Simulation summary

compound  space group  method  remark  net magnetic moment [μB per atom]
Nb2Te3  C2/m  r2SCAN  the magnetic order is undecided  0.0
PbS₃  No. 11  optB86b-vdW  -  0.0
Cs₃Ca₂F₇  No. 139  r2SCAN  -  0.0
VPd6Cd  P4/mmm  r2SCAN  -  0.0